DFT results

r²SCAN+rVV10 gives an isolated Ir adatom on Al(111) under 3% biaxial compressive strain a nearest-neighbour distance to Al at the saddle point for the most facile hop of 2.26 angstrom, a height above the topmost atom of the clean surface at the saddle point of the lowest-barrier hop of 1.51 angstrom and an unsigned Hirshfeld spin moment of the adatom in the transition state for the easiest hop of 0.00 μB.